| crystal | symmetry | functional | crystallographic density Dx [g/cm^3] | average nearest-neighbor distance ⟨dNN⟩ [angstrom] | cell length a [angstrom] | lattice parameter b [angstrom] | lattice parameter c [angstrom] | average of the 12 shortest interatomic distances from the Co site [angstrom] |
|---|---|---|---|---|---|---|---|---|
| MnFePtCo5 | No. 47 | PBEsol | 11.09 | 2.458 | 3.520 | 5.051 | 5.058 | 2.508 |